Simulation summary

| Compound | System | Functional | Remark | Result |
|---|---|---|---|---|
| rupture of the silicon–silicon bond in a Si(SiH$_{3}$)F$_{2}$-SiH$_{3}$ cluster representing silicon by HF together with H$_{3}$O⁺ in aqueous medium | 3 additional explicit water molecules, 1 M preassociated etchant, associative pathway | PBE0-D3(BJ)/SMD//B3LYP-D4 | this method missed its lab check | Gibbs free energy of association of the separated reactants into the reactant complex at 25 °C 30.0 kJ mol⁻¹; Gibbs free energy of the first transition state (Si-F bond formation and H transfer) relative to the separated reactants at 25 °C 49.9 kJ mol⁻¹; Gibbs free energy change for forming the intermediate adduct from the separated reactants at 25 °C 48.0 kJ mol⁻¹; ΔG(TS2) vs. separated reactants (Si-Si breaks, H transfer, 25 °C) 114.3 kJ mol⁻¹; G(product complex) − G(separated reactants) at 25 °C -71.7 kJ mol⁻¹ |
| aqueous cleavage of the Si-O bond of Si(CH(CH3)2)(OH)2-OSiH3 (a cluster model of a low-k film or a silane's monolayer) by OH⁻ | 3 added explicit waters, c(etchant) = 1 mol/L, along the associative path | ωB97M-V/C-PCM//B3LYP-D4 | this method missed its lab check | Gibbs free energy of association of the separated reactants into the reactant complex at 25 °C -12.3 kJ mol⁻¹; activation free energy from the separated reactants to the first transition state (Si–O bond formation) at 25 °C 42.6 kJ mol⁻¹; Gibbs free energy change for forming the intermediate adduct from the separated reactants at 25 °C 30.4 kJ mol⁻¹; G(TS2) − G(separated reactants) for the Si–O bond-breaking step at 25 °C 38.0 kJ mol⁻¹; G(product complex) − G(separated reactants) at 25 °C -10.5 kJ mol⁻¹ |
| aqueous cleavage of the Si-O bond of Si(CH2NH2)(OH)2-OSiH3 (a cluster model of a low-k film or a silane's monolayer) by OH⁻ | 3 added explicit waters, c(etchant) = 1 mol/L, along the associative path | ωB97M-V/C-PCM//B3LYP-D4 | this method missed its lab check | Gibbs free energy of association of the separated reactants into the reactant complex at 25 °C -59.9 kJ mol⁻¹; Gibbs free energy of the first transition state (Si-O bond formation and H transfer) relative to the separated reactants at 25 °C -2.1 kJ mol⁻¹; Gibbs free energy change for forming the intermediate adduct from the separated reactants at 25 °C -32.6 kJ mol⁻¹; G(TS2) − G(separated reactants) for the Si–O bond-breaking step at 25 °C -15.4 kJ mol⁻¹; G(product complex) − G(separated reactants) at 25 °C -45.5 kJ mol⁻¹ |
| the aqueous oxidation of the Ge-Ge bond of GeH2F-GeH3 (a cluster model of germanium) by HO2⁻ | 3 further explicit waters, etchant at 1 mol/L, multistep oxidation | PBE0-D3(BJ)/SMD//B3LYP-D4 | this method missed its lab check | Gibbs free energy of association of the separated reactants into the reactant complex at 25 °C 22.1 kJ mol⁻¹; ΔG‡(TS1) relative to separated reactants (Ge–O formation + 2 H transfers, 25 °C) 24.8 kJ mol⁻¹; Gibbs free energy change for forming the intermediate adduct from the separated reactants at 25 °C -7.7 kJ mol⁻¹; ΔG(isolated reactants → TS2) at 25 °C (Ge-O forms while Ge-Ge and O-O break in TS2) 64.5 kJ mol⁻¹; G(product complex) − G(separated reactants) at 25 °C -355.7 kJ mol⁻¹ |
| Si–N bond-breaking reaction between H$_{3}$PO$_{4}$ and Si(NH$_{2}$)$_{3}$-NH$_{2}$ (silicon nitride in the cluster approximation) under aqueous conditions | 3 added explicit waters, c(etchant) = 1 mol/L, along the associative path | r2SCAN-D4/SMD//B3LYP-D4 | this method missed its lab check | Gibbs free energy of association of the separated reactants into the reactant complex at 25 °C -25.7 kJ mol⁻¹; Gibbs free energy of the first transition state (Si-O bond formation and H transfer) relative to the separated reactants at 25 °C -5.8 kJ mol⁻¹; G(first intermediate, adduct) − G(separated reactants) at 25 °C -93.6 kJ mol⁻¹; G$_{rel}$ of intermediate 2 (adduct, 25 °C, reference: reactants at infinite separation) -93.3 kJ mol⁻¹; Gibbs free energy of TS2 (2 H transfers) relative to the separated reactants at 25 °C -73.8 kJ mol⁻¹; Int3 adduct free energy vs. free reactants (25 °C) -78.7 kJ mol⁻¹ |
| aqueous-phase Si–C bond cleavage by H2O in Si(OH)$_{3}$-CH$_{2}$SiH$_{3}$ (SiC or SiCO cluster model) | microsolvated by 4 additional waters, in pure water, associative channel | ωB97M-V/C-PCM//B3LYP-D4 | this method missed its lab check | Gibbs free energy of association of the separated reactants into the reactant complex at 25 °C 13.8 kJ mol⁻¹; ΔG‡(TS1) relative to separated reactants (Si–O formation + 2 H transfers, 25 °C) 107.7 kJ mol⁻¹; Gibbs free energy change for forming the intermediate adduct from the separated reactants at 25 °C 110.5 kJ mol⁻¹; Gibbs free energy of TS2 (Si–C bond cleavage with H transfer) relative to the separated reactants at 25 °C 189.7 kJ mol⁻¹; G(product complex) − G(separated reactants) at 25 °C -60.6 kJ mol⁻¹ |
| Sn–O bond cleavage by F⁻ in the tin silicate cluster model Sn(OH)$_{3}$-OSi(OH)$_{3}$ in aqueous solution | plus 3 explicit H2O, etchant conc. 1 M, route beginning with attachment of the incoming group to the metal | r2SCAN-D4/SMD//B3LYP-D4 | this method missed its lab check; includes the metal's uptake of water; the metal may hold too few waters; forms with a further bridge, which can be much lower, were left out | Gibbs free energy of association of the separated reactants into the reactant complex at 25 °C -41.1 kJ mol⁻¹; activation free energy from the separated reactants to the first transition state (Sn–F bond formation) at 25 °C -25.2 kJ mol⁻¹; G(first intermediate) − G(separated reactants) at 25 °C (intermediate with the bond intact and a new non-water group on the metal) -78.6 kJ mol⁻¹; Gibbs free energy of TS2 (2 H transfers) relative to the separated reactants at 25 °C -58.1 kJ mol⁻¹; free energy of intermediate 2, with the bond unbroken and a new non-aqua ligand on the metal centre, relative to the isolated reactants at 25 °C -64.7 kJ mol⁻¹; G(TS3, Sn-O breaking) − ΣG(isolated reactants) at 25 °C -45.6 kJ mol⁻¹ |
| aqueous cleavage of the Si-Si bond of SiH-Si at a corner of a ten-atom cage cut from silicon and capped with H, as on a (111) face (a cluster model of silicon) by water | microsolvated by 3 additional waters, in pure water, associative channel | PBE0-D3(BJ)/SMD//B3LYP-D4 | this method missed its lab check | Gibbs free energy of association of the separated reactants into the reactant complex at 25 °C 19.8 kJ mol⁻¹; G(first intermediate, adduct) − G(separated reactants) at 25 °C 111.3 kJ mol⁻¹; Gibbs free energy of TS2 (Si–Si bond cleavage) relative to the separated reactants at 25 °C 131.2 kJ mol⁻¹; relative Gibbs energy ΔG of INT2 (bond cleaved, incoming group bound to the central atom, 25 °C, separated reactants as zero) 127.9 kJ mol⁻¹; G(product complex) − G(separated reactants) at 25 °C 0.4 kJ mol⁻¹ |
| the aqueous cleavage of the Si-O bond of SiF3-OSi(NH2)3 (a cluster model of silicon oxynitride) by OH⁻ | 3 further explicit waters, etchant at 1 mol/L, associative path | ωB97M-V/C-PCM//B3LYP-D4 | this method missed its lab check | Gibbs free energy of association of the separated reactants into the reactant complex at 25 °C 39.9 kJ mol⁻¹; G(first intermediate, adduct) − G(separated reactants) at 25 °C 13.7 kJ mol⁻¹; G$_{rel}$ of intermediate 2 (adduct, 25 °C, reference: reactants at infinite separation) -69.8 kJ mol⁻¹; Int3 adduct free energy vs. free reactants (25 °C) -33.6 kJ mol⁻¹; free energy of the adduct INT4 relative to the isolated reactants at 25 °C -45.7 kJ mol⁻¹; relative Gibbs energy of transition state 5 (Si–O scission, 25 °C, separated reactants = 0) -8.2 kJ mol⁻¹ |
| the aqueous cleavage of the Si-Si bond of SiH2(SiH3)-SiH3 (a cluster model of silicon) by HF | 3 further explicit waters, etchant at 1 mol/L, direct path with no adduct | ωB97M-V/C-PCM//B3LYP-D4 | this method missed its lab check | Gibbs free energy of association of the separated reactants into the reactant complex at 25 °C 35.2 kJ mol⁻¹; ΔG‡ relative to separated reactants (Si-F forming, Si-Si breaking, 3 H transfers, 25 °C) 113.1 kJ mol⁻¹; G(product complex) − G(separated reactants) at 25 °C -47.4 kJ mol⁻¹ |
| aqueous cleavage of the Si-F bond of Si(OSiH3)2(OH)-F (a cluster model of fluorinated SiO2) by water | microsolvated by 3 additional waters, in pure water, associative channel | ωB97M-V/SMD//B3LYP-D4 | this method missed its lab check | Gibbs free energy of association of the separated reactants into the reactant complex at 25 °C 15.0 kJ mol⁻¹; activation free energy from the separated reactants to the first transition state (Si–O bond formation) at 25 °C 37.8 kJ mol⁻¹; G(first intermediate, adduct) − G(separated reactants) at 25 °C 31.1 kJ mol⁻¹; Gibbs free energy of TS2 (3 H transfers) relative to the separated reactants at 25 °C 58.1 kJ mol⁻¹; G$_{rel}$ of intermediate 2 (adduct, 25 °C, reference: reactants at infinite separation) 53.1 kJ mol⁻¹; Gibbs free energy of the third transition state (Si–F cleavage with 2 H transfers) relative to the separated reactants at 25 °C 64.7 kJ mol⁻¹ |
| the aqueous cleavage of the Si-H bond of Si(OSiH3)3-H (a cluster model of silicon's native oxide) by H2F3⁻ | 3 further explicit waters, etchant at 1 mol/L, associative path | LC-ωPBE-D3(BJ)/SMD//B3LYP-D4 | this method missed its lab check | Gibbs free energy of association of the separated reactants into the reactant complex at 25 °C 38.1 kJ mol⁻¹; ΔG‡(TS1) relative to separated reactants (Si–F formation + 2 H transfers, 25 °C) 62.8 kJ mol⁻¹; G(first intermediate, adduct) − G(separated reactants) at 25 °C 46.7 kJ mol⁻¹; ΔG$_{TS2}$ (Si-F bond forming + H transfer, T = 25 °C, relative to the free reactants) 86.9 kJ mol⁻¹; G$_{rel}$ of intermediate 2 (adduct, 25 °C, reference: reactants at infinite separation) 60.2 kJ mol⁻¹; Gibbs energy of the third transition state relative to the separated reactants (Si-H breaks and 3 H transfers, 25 °C) 87.1 kJ/mol |
| acid hydrolysis of the Ti–O bond in the TiO$_{2}$ cluster model Ti(OH)$_{2}$F-OTi(OH)$_{3}$ by aqueous H$_{3}$O⁺ | reactants plus 3 explicit H2O, etchant conc. 1 M, hydrolysis route | ωB97M-V/C-PCM//B3LYP-D4 | this method missed its lab check; includes the metal's uptake of water; the metal may hold too few waters; forms with a further bridge, which can be much lower, were left out | Gibbs free energy of association of the separated reactants into the reactant complex at 25 °C 4.6 kJ mol⁻¹; Gibbs free energy of activation for Ti–O bond cleavage at 25 °C relative to the separated reactants 31.6 kJ mol⁻¹; G(product complex) − G(separated reactants) at 25 °C 31.3 kJ mol⁻¹ |
| GeH$_{2}$(SiH$_{3}$)-SiH$_{3}$ + HO$_{2}$⁻ reaction in aqueous solution (Ge–Si bond oxidation, SiGe cluster model) | explicit solvation by 6 extra waters, 1 molar etchant, oxidation in more than one elementary step | r2SCAN-D4/SMD//B3LYP-D4 | this method missed its lab check | Gibbs free energy of association of the separated reactants into the reactant complex at 25 °C 19.3 kJ mol⁻¹; activation free energy from the separated reactants to the first transition state (Si–O bond formation) at 25 °C 34.8 kJ mol⁻¹; intermediate Gibbs free energy w.r.t. reactants at infinite separation (unbroken bond, 25 °C) 17.0 kJ mol⁻¹; Gibbs energy of the second transition state relative to the separated reactants (Ge-O forms, Ge-Si breaks, O-O breaks and H transfer, 25 °C) 21.9 kJ/mol; G(product complex) − G(separated reactants) at 25 °C -408.6 kJ mol⁻¹ |
| the aqueous oxidation of the Ge-H bond of GeH(SiH3)2-H (a cluster model of SiGe) by H2O2 | 3 further explicit waters, etchant at 1 mol/L, one-step oxidation | ωB97M-V/SMD//B3LYP-D4 | this method missed its lab check | Gibbs free energy of association of the separated reactants into the reactant complex at 25 °C 29.4 kJ mol⁻¹; G(product complex) − G(separated reactants) at 25 °C -328.9 kJ mol⁻¹ |
| aqueous cleavage of the Al-O bond of [Al(OH)(H2O)4-OH2]²⁺ by water | aqua ligand exchange, in pure water, 3 extra water molecules treated explicitly | r2SCAN-D4/SMD//B3LYP-D4 | this method missed its lab check; continuum solvation is poor at so high a charge | Gibbs free energy of association of the separated reactants into the reactant complex at 25 °C -31.3 kJ mol⁻¹; Gibbs free energy of activation for Al–O bond cleavage at 25 °C relative to the separated reactants 3.9 kJ mol⁻¹; G(product complex) − G(separated reactants) at 25 °C -33.9 kJ mol⁻¹ |
| aqueous cleavage of the Ti-N bond of Ti(OOH)(OH)2-NHTi(OH)3 (a cluster model of titanium nitride in peroxide) by water | hydrolysis in pure water, 3 additional explicit water molecules | LC-ωPBE-D3(BJ)/SMD//B3LYP-D4 | this method missed its lab check; includes the metal's uptake of water; the metal may hold too few waters; forms with a further bridge, which can be much lower, were left out | Gibbs free energy of association of the separated reactants into the reactant complex at 25 °C -10.4 kJ mol⁻¹; Gibbs energy at 25 °C of the activated complex (forming Ti···O, breaking Ti···N, transfer of H) minus that of the isolated reactants 19.2 kJ mol⁻¹; G(product complex) − G(separated reactants) at 25 °C -75.3 kJ mol⁻¹ |
| Si–N bond-breaking reaction between HF and Si(NH$_{2}$)$_{2}$F-NHSiH$_{3}$ (silicon nitride in the cluster approximation) under aqueous conditions | 4 added explicit waters, c(etchant) = 1 mol/L, along the associative path | PBE0-D3(BJ)/SMD//B3LYP-D4 | this method missed its lab check | Gibbs free energy of association of the separated reactants into the reactant complex at 25 °C 9.8 kJ mol⁻¹; activation free energy from the separated reactants to the first transition state (Si–F bond formation) at 25 °C 21.4 kJ mol⁻¹; G(first intermediate, adduct) − G(separated reactants) at 25 °C -42.1 kJ mol⁻¹; Gibbs free energy of TS2 (Si–O bond formation) relative to the separated reactants at 25 °C 17.3 kJ mol⁻¹; G$_{rel}$ of intermediate 2 (adduct, 25 °C, reference: reactants at infinite separation) 10.1 kJ mol⁻¹; free energy of the third transition state (2 hydrogen transfers) relative to the isolated reactants at 25 °C 6.3 kJ mol⁻¹ |
| aqueous cleavage of the Si-N bond of Si(NH2)2(OH)-NHSiH3 (a cluster model of silicon nitride) by HO2⁻ (keeping its O-O bond) | 3 added explicit waters, c(etchant) = 1 mol/L, along the associative path | LC-ωPBE-D3(BJ)/SMD//B3LYP-D4 | this method missed its lab check | Gibbs free energy of association of the separated reactants into the reactant complex at 25 °C 0.0 kJ mol⁻¹; activation free energy from the separated reactants to the first transition state (Si–O bond formation) at 25 °C 46.5 kJ mol⁻¹; G(first intermediate, adduct) − G(separated reactants) at 25 °C -1.4 kJ mol⁻¹; G$_{rel}$ of intermediate 2 (adduct, 25 °C, reference: reactants at infinite separation) 30.0 kJ mol⁻¹; G(TS3, Si-N breaking) − ΣG(isolated reactants) at 25 °C 48.2 kJ mol⁻¹; G(product complex) − G(separated reactants) at 25 °C -4.9 kJ mol⁻¹ |
| the aqueous cleavage of the Hf-N bond of Hf(OH)3-NHHf(OH)3 (a cluster model of the oxidised surface of a nitride of Hf) by H2O2 (keeping its O-O bond) | 3 further explicit waters, etchant at 1 mol/L, a path on which the metal first binds the new group | LC-ωPBE-D3(BJ)/SMD//B3LYP-D4 | this method missed its lab check; includes the metal's uptake of water; the metal may hold too few waters; forms with a further bridge, which can be much lower, were left out | Gibbs free energy of association of the separated reactants into the reactant complex at 25 °C -163.9 kJ mol⁻¹; Gibbs free energy of the first transition state (Hf-O bond formation and H transfer) relative to the separated reactants at 25 °C -100.9 kJ mol⁻¹; G(first intermediate) − G(separated reactants) at 25 °C (intermediate with the bond intact and a new non-water group on the metal) -169.6 kJ mol⁻¹; free energy of intermediate 2, with the bond unbroken and a new non-aqua ligand on the metal centre, relative to the isolated reactants at 25 °C -164.9 kJ mol⁻¹; G(product complex) − G(separated reactants) at 25 °C -239.5 kJ mol⁻¹ |
| Si–N bond cleavage by aqueous OH⁻ in the silicon nitride cluster model Si(NH2)3-NHSi(OH)3 | associative pathway, 3 additional explicit waters, etchant concentration 1 mol/L | ωB97M-V/C-PCM//B3LYP-D4 | this method missed its lab check | Gibbs free energy of association of the separated reactants into the reactant complex at 25 °C -4.6 kJ mol⁻¹; Gibbs free energy of the first transition state (Si-O bond formation and H transfer) relative to the separated reactants at 25 °C 53.1 kJ mol⁻¹; G(first intermediate, adduct) − G(separated reactants) at 25 °C 35.0 kJ mol⁻¹; G$_{rel}$ of intermediate 2 (adduct, 25 °C, reference: reactants at infinite separation) -3.7 kJ mol⁻¹; free energy of the third transition state (2 hydrogen transfers) relative to the isolated reactants at 25 °C 27.7 kJ mol⁻¹; Int3 adduct free energy vs. free reactants (25 °C) 8.7 kJ mol⁻¹ |
| Sn-O scission by HF(aq) in Sn(CH$_{3}$)(OH)$_{2}$-OSn(OH)$_{2}$CH$_{3}$ (Sn-oxo resist cluster model) | plus 3 explicit H2O, etchant conc. 1 M, route beginning with attachment of the incoming group to the metal | LC-ωPBE-D3(BJ)/SMD//B3LYP-D4 | this method missed its lab check; includes the metal's uptake of water; the metal may hold too few waters; forms with a further bridge, which can be much lower, were left out | Gibbs free energy of association of the separated reactants into the reactant complex at 25 °C -8.1 kJ mol⁻¹; activation free energy from the separated reactants to the first transition state (Sn–F bond formation) at 25 °C -6.1 kJ mol⁻¹; G(first intermediate) − G(separated reactants) at 25 °C (intermediate with the bond intact and a new non-water group on the metal) -39.3 kJ mol⁻¹; Gibbs free energy of TS2 (2 H transfers) relative to the separated reactants at 25 °C 2.4 kJ mol⁻¹; free energy of intermediate 2, with the bond unbroken and a new non-aqua ligand on the metal centre, relative to the isolated reactants at 25 °C -44.6 kJ mol⁻¹; free energy of the third transition state (3 hydrogen transfers) relative to the isolated reactants at 25 °C -5.9 kJ mol⁻¹ |
| Ge-Si bond breaking by HF(aq) in SiGe modeled as a GeH$_{2}$(OH)-SiH$_{3}$ cluster | direct reaction in 1 M etchant without forming an adduct, 3 extra explicit solvent waters | LC-ωPBE-D3(BJ)/SMD//B3LYP-D4 | this method missed its lab check | Gibbs free energy of association of the separated reactants into the reactant complex at 25 °C 15.9 kJ mol⁻¹; Gibbs free energy of the transition state (Ge–F formation, Ge–Si cleavage, 4 H transfers) relative to the separated reactants at 25 °C 158.4 kJ mol⁻¹; G(product complex) − G(separated reactants) at 25 °C -8.3 kJ mol⁻¹ |
| aqueous-phase Si–H scission by HF$_{2}$⁻ in the SiH(SiH$_{3}$)$_{2}$-H cluster model of Si | no further explicit waters, etchant at 1 mol/L, associative path | r2SCAN-D4/SMD//B3LYP-D4 | this method missed its lab check; with so few waters the separated reactants lie too high, so the etchant seems too reactive | Gibbs free energy of association of the separated reactants into the reactant complex at 25 °C 23.0 kJ mol⁻¹; activation free energy from the separated reactants to the first transition state (Si–F bond formation) at 25 °C 78.9 kJ mol⁻¹; Gibbs free energy change for forming the intermediate adduct from the separated reactants at 25 °C 44.2 kJ mol⁻¹; ΔG(TS2, Si–H cleavage + H transfer) vs. separated reactants at 25 °C 54.6 kJ mol⁻¹; G(product complex) − G(separated reactants) at 25 °C -55.3 kJ mol⁻¹ |